Simulation summary

1. α-diplatinum silicide, (112) face, top layer Pt2Si, then Pt2Si: DFT-r2SCAN mean of the two principal surface stresses (tension positive) 1.2 N/m
2. BaPtGe (space group P213), (110) surface, ending in Ba over BaPtGe: DFT-r2SCAN mean of the two principal surface stresses (tension positive) 0.3 N/m
3. Sr11Mg2Si10 (space group C2/m, #12), (001) face, top layer a half layer of Sr, then Si: DFT-r2SCAN mean of the two principal surface stresses (tension positive) 0.3 N/m
4. La2AuSn2 (space group C2/m, #12), (20-1) face, top layer La, then LaSn: DFT-r2SCAN mean of the two principal surface stresses (tension positive) 0.5 N/m
5. Hf2In (space group I4/mmm, #139), (101) face, top layer Hf, then In: DFT-r2SCAN mean of the two principal surface stresses (tension positive) 1.6 N/m
6. W3NiB3 (space group Cmcm, #63), (100) face, top layer W3NiB3, then W3NiB3: DFT-r2SCAN mean of the two principal surface stresses (tension positive) 3.1 N/m
7. Ba2WO5 (space group Pnma, #62), (001) face, top layer Ba, then O: DFT-r2SCAN mean of the two principal surface stresses (tension positive) 0.5 N/m
8. Co2Si-type dinickel germanide, (001) face, top layer Ni, then Ge: DFT-r2SCAN mean of the two principal surface stresses (tension positive) 4.7 N/m
9. C18H12CuKN2O2 (space group P-1, #2), (001) face, top layer H (out of CH), then H, H (out of CH), C, C, C, C (out of CH), 2 H, C, C (out of CH) and CH: r2SCAN+rVV10 mean of the two principal surface stresses (tension positive) 0.1 N/m
10. Fe3AlC (space group R-3m, #166), (01-12) face, top layer a half layer of Fe, then FeAlC: DFT-r2SCAN mean of the two principal surface stresses (tension positive) 1.6 N/m
11. strontium selenite (SrSeO3) (space group P2_1/m, #11), (001) face, top layer O, then Se: DFT-r2SCAN mean of the two principal surface stresses (tension positive) 0.8 N/m
12. ZnNi2O4 (space group I41/a), (110) surface, ending in half a plane of Zn over O: DFT-r2SCAN mean of the two principal surface stresses (tension positive) 1.3 N/m
13. Bi2TiO5 (space group Cmc2_1, #36), (110) face, top layer Bi, then O: DFT-r2SCAN mean of the two principal surface stresses (tension positive) -0.3 N/m
14. CaCoN3 (space group C2/m, #12), (001) face, top layer N, then N: DFT-r2SCAN mean of the two principal surface stresses (tension positive) -0.3 N/m
15. NiPt3 (space group I4/mmm, #139), (101) face, top layer a half layer of Ni, then Pt: DFT-r2SCAN mean of the two principal surface stresses (tension positive) 1.4 N/m
16. CuCrSnS4 (space group Imma, #74), (110) face, top layer a half layer of Cu, then S: DFT-r2SCAN mean of the two principal surface stresses (tension positive) 0.3 N/m
17. Hf4ZrN5 (space group I4/m, #87), (110) face, top layer a half layer of ZrN, then HfN: DFT-r2SCAN mean of the two principal surface stresses (tension positive) 2.1 N/m
18. B1 strontium sulphide, (110) face, top layer a half layer of SrS, then SrS: r2SCAN+rVV10 mean of the two principal surface stresses (tension positive) 0.4 N/m
19. HfTi2C2 (space group R-3m, #166), (0001) face, top layer Ti, then C: DFT-r2SCAN mean of the two principal surface stresses (tension positive) -0.9 N/m
20. LaYCu2Si2 (space group P-3m1, #164), (0001) face, top layer a half layer of La, then CuSi: DFT-r2SCAN mean of the two principal surface stresses (tension positive) 0.5 N/m
21. TiCu2 (space group Cmcm, #63), (100) face, top layer Cu, then Ti: DFT-r2SCAN mean of the two principal surface stresses (tension positive) 2.5 N/m
22. Mg3PdGa3 (space group C2/m, #12), (20-1) face, top layer Mg, then Mg and Mg: DFT-r2SCAN mean of the two principal surface stresses (tension positive) 0.8 N/m
23. TaCoSi (space group Pnma, #62), (210) face, top layer Si, then Ta: DFT-r2SCAN mean of the two principal surface stresses (tension positive) 2.9 N/m
24. LiSr2ReN4 (space group P2_1/m, #11), (001) face, top layer Sr, then N: DFT-r2SCAN mean of the two principal surface stresses (tension positive) -0.6 N/m
25. CsMnHP3O10 (space group C2, #5), (100) face, top layer a half layer of O, then P, O, a half layer of O and O: r2SCAN+U mean of the two principal surface stresses (tension positive) 0.7 N/m
26. 1T-germanium diiodide, (10-10) face, top layer I, then Ge: r2SCAN+rVV10 mean of the two principal surface stresses (tension positive) 0.0 N/m
27. η-Ti3NiAl2N, (100) face, top layer a half layer of Ti, then Ti: DFT-r2SCAN mean of the two principal surface stresses (tension positive) 0.2 N/m
28. 9R-barium ruthenate (space group R-3m, #166), (10-14) face, top layer a half layer of O, then Ru: DFT-r2SCAN mean of the two principal surface stresses (tension positive) 1.0 N/m
29. Ca3Cu2Zn2As4 (space group P-3m1, #164), (10-11) face, top layer Ca (out of CaAs), then Cu, As (out of CaAs) and As: DFT-r2SCAN mean of the two principal surface stresses (tension positive) -0.3 N/m
30. LaPdGa (space group Pnma), (001) surface, ending in Ga over Pd: DFT-r2SCAN mean of the two principal surface stresses (tension positive) 0.9 N/m
31. Co2AlSi2 (space group P-3m1, #164), (10-10) face, top layer a half layer of Al, then CoSi: DFT-r2SCAN mean of the two principal surface stresses (tension positive) 2.2 N/m
32. Cd2ZnO3 (space group Imm2, #44), (110) face, top layer a half layer of O, then Cd: DFT-r2SCAN mean of the two principal surface stresses (tension positive) 1.2 N/m